First-principles data

compound	symmetry	case	functional	calculated bandgap [eV]
(11-20)-oriented SrYZn2Ga2 surface	P-3m1	t_film = 4.4 Å	HISS	0.00
(101)-oriented Pd4Bi3 surface	I4/mmm	t_film = 10.4 Å	HSE03	0.00